Computed values

We ran r2SCAN on HSE06 geometries on an oxygen–strontium divacancy (VO–VSr) in tetragonal strontium titanium oxide (I4/mcm) (charge +1, spin 1/2, on the O site with 4 Sr and 2 Ti at a mean 2.49 Å, about C1 symmetry, nucleus: Sr with 12 O at 2.64 to 2.96 Å, 2.94 Å from the atom with the most spin) (remark: this charge is never the stable one; some of the distortion may be the host's own; the isotropic part lacks core polarization) and found that its ⁸⁷Sr Fermi contact constant a is 2.63 MHz and its axial part (A∥ − A_iso)/2 of the ⁸⁷Sr hyperfine interaction is 0.14 MHz.